DFT results

non-crystalline InGaZnO₄, O atom (bonded to 2 In and 1 Zn; 3.47 Å from the defect) at interstitial H (charge +1; as a hydroxyl; nearest metals Ga at 2.4 Å, Ga at 2.7 Å, Zn at 2.7 Å, Ga at 2.8 Å and Ga at 3.2 Å) | r²SCAN (remark: such values missed their lab check; a learned potential made the glass; includes a lasting rearrangement of the glass) | quadrupole coupling C_Q of ¹⁷O 4.91 MHz | field-gradient asymmetry η 0.37